compound  system  theory  d_min(Mg-Ir) at the Mg solute [Å]  QTAIM charge of the Mg solute [e]  atomic volume of the Mg solute (Voronoi) [Å3]
Mg impurity at the Sigma 11 (113) symmetric tilt boundary about [1-10] in fcc Ir  most stable site, one solute atom per 0.86 nm²  r2SCAN meta-GGA  2.74  1.65  15.4